First-principles data

Crystal, Case, Method, Remark, Result
gas-phase silylation Co(acac)2 + SiH4 → Co(SiH3)(acac) + Hacac, "Hacac: acetylacetone (enol), acac: acetylacetonate", ωB97X-D3(BJ), -, "activation entropy at 298 K and 1 bar (from separated reactants, quartet path) -118.7 J/(mol K); zero-point contribution to the activation enthalpy (from separated reactants, quartet path) -4.0 kJ/mol"
"AlMe3 adsorbed on GaAs(110), with one OH on each top Ga and one H on each top As", associative (non-dissociative) adsorption at 0.74 nm⁻², r2SCAN+rVV10, "not checked against measurements; the surface is metastable, as it has a lower form; at best metastable, as a reacted form is lower in r2SCAN+rVV10", E_ad with ½ E(Al2Me6) as the gas-phase reference -1.04 eV
C2H5(ads) → C2H4(ads) + H(ads) on the Ir(111) surface, -, optB88-vdW//rev-vdW-DF2, not checked against measurements, reaction energy for separately adsorbed reactants and products -0.25 eV
gas-phase unimolecular decomposition of the SnCl2(AsH3) cation to SnCl(AsH3) + Cl⁺, -, ωB97M-V//ωB97X-D3(BJ), not checked against measurements, energy change on dissociation at 0 K 8.23 eV
otherwise Cl-terminated Si(001)-(2×1), "reaction CH3* + H* → CH4(g) (recombinative desorption) at the two atoms of one dimer (Si-CH3 and Ge-H), slab area 2.36 nm² per cell", transition-state theory on HSE06-D3(BJ)//r2SCAN+rVV10 with a ωB97M-V cluster correction, r2SCAN+rVV10 missed its lab check on barriers; a higher saddle may lie on the way; other bonds change too; the surface rearranged as it relaxed, log10 of the barrier-crossing rate constant (k in s⁻¹) at 400 °C -6.3; log10 of the barrier-crossing rate constant (k in s⁻¹) at 600 °C -1.7; log10 of the barrier-crossing rate constant (k in s⁻¹) at 800 °C 1.1; log10 of the barrier-crossing rate constant (k in s⁻¹) at 1000 °C 3.1
gaseous SiCpCl2⁺, cation of: dichloro(cyclopentadienyl)silicon, ωB97M-V//ωB97X-D3(BJ), -, ground-state spin multiplicity (2S + 1) 1
gas-phase reaction AsH2(OtBu) → AsH2 + OtBu, -, a collision-limit estimate on CCSD(T)//PBE0-D3(BJ), not checked against measurements, log₁₀ of the upper-bound high-pressure-limit rate coefficient in s⁻¹ at 200 °C -12.1; log₁₀ of the upper-bound high-pressure-limit rate coefficient in s⁻¹ at 300 °C -6.7; log₁₀ of the upper-bound high-pressure-limit rate coefficient in s⁻¹ at 400 °C -3.0
an SnS-type monolayer of SnS, "at +4% strain along the zigzag axis with the other axis held, relaxed from a polar start", r2SCAN+rVV10, not checked against measurements, in-plane lattice constant along armchair 4.336 Å; lattice parameter in the zigzag direction 4.123 Å; thickness t between the top and bottom planes of atoms 2.89 Å; armchair-axis polar displacement δ of the metal atoms 0.453 Å; 2D in-plane polarisation 326 pC/m; cation effective charge over the full polar displacement 4.0 e
amorphous phase of In-Ga-Zn-O with 3:1:2 cation stoichiometry, "O atom (bonded to 2 In and 2 Zn at 1.98 to 2.16 Å), no defects, quench #4", r2SCAN with semicore states, such values missed their lab check; a learned potential made the glass, ¹⁷O C_Q -2.64 MHz
interstitial hydrogen in low-density amorphous InGaZnO4 (5.24 g/cm³), "number of atoms: 168, sample index: 7", DD-PBE0 + transition-state theory with r2SCAN prefactors, "a learned potential made the glass; the activation energy is too high, to judge by measurements", log10 of the defect diffusion coefficient in cm²/s for charge state +1 at 100 °C -18.1; log10 of the defect diffusion coefficient in cm²/s for charge state +1 at 200 °C -14.4; log10 of the defect diffusion coefficient in cm²/s for charge state +1 at 300 °C -12.1; log10 of the defect diffusion coefficient in cm²/s for charge state +1 at 400 °C -10.5
gaseous Ru(C4H6)⁻, "doublet, anion of: (butadiene)ruthenium", ωB97X-D3(BJ), -, energy of zero-point vibrations 2.363 eV
interstitially incorporated Ir in amorphous HfO2, "charge state q = +3, lowest-energy site per supercell, averaged over supercells", r²SCAN, this method missed its lab check; a learned potential made the glass, shortest interatomic distance from Ir 2.02 Å